Simulation summary

| formula | symmetry | method | energy of formation [eV per atom] |
|---|---|---|---|
| PtIrBa2Se6 | Fm-3m, cubic | DFT-PBEsol | -0.66 |